Q: What does DFT (r2SCAN) give for Nb5N7 (space group Immm)?
A: The density ρ is 6.55 g/cc, the energy relative to competing phases is 89 meV/atom, the cohesive energy is 6.57 eV/atom and the total DOS at the Fermi energy is 0.29 per eV per atom.